DFT results

Compound, Space group, Case, Theory, Remark, Result
HfZr2S2Se4, P3m1, (0001) plane strained biaxially by -0.75%, r2SCAN+D3(BJ), -, out-of-plane strain ε_⊥ for the (0001) orientation 0.332 %
cesium potassium selenide (CsKSe), P4_2/mmc, -, SG4, -, bulk elastic modulus 14 GPa
BeHg4Se5, I-4, "+2% biaxial strain in the (001) plane, other dimensions held", DFT (r2SCAN), -, average nearest-neighbor distance ⟨d_NN⟩ 2.491 Å; distance from mercury to the closest atom in its first coordination shell 2.693 Å; longest Hg–X distance (X = first-shell neighbor) 2.748 Å
Ca2H3Br, P-3m1, -, BLYP, -, formation energy per atom -1.1 eV per atom
Mo2Ag2Cu, I4mm, -, DFT (PBEsol), -, computed bandgap energy 0.0 eV
ordered PtSe1.2Te0.8, P3m1, +1.5% strain applied along the [11-20] axis, rVV10, without LO-TO splitting, ω_max(Γ) 189 cm^-1
PtPd6Au intermetallic, Fm-3m, -, SevenNet-l3i5 (machine-learned potential), without LO-TO splitting, ω_max(Γ) 185 cm^-1
Sr2ZnO2Cl2, I4/mmm, -, HISS, -, "computed direct gap E_g,dir 5.743 eV; hole eff. mass (directional harmonic avg.) 0.667 m_0; isotropic shear modulus μ (Hill approximation) 36.80 GPa; Young's modulus (Voigt–Reuss–Hill average) 92.54 GPa; c11 138.8 GPa; c12 86.75 GPa"
ordered Zr0.5Ti0.5Cl2F, I4/mmm, -, SevenNet-l3i5 (machine-learned potential), -, highest phonon frequency at q = 0 for the cell used in the calculation 399.9 cm^-1
MgTaIr2, P4/mmm, -, DFT (PBEsol), -, lowest optical phonon frequency at Γ (imaginary shown as negative) 89.20 cm^-1
francium silver gallium fluoride (Fr2AgGaF6), Fm-3m, -, r2SCAN+D3(BJ)-ATM, -, computed bandgap energy 3.3 eV
LuAs2P, Pm, same cell size and shape as LaAs2P, WC, -, density of electronic states g(E) within roughly 0.2 eV on either side of the Fermi level 0.098 states/eV per atom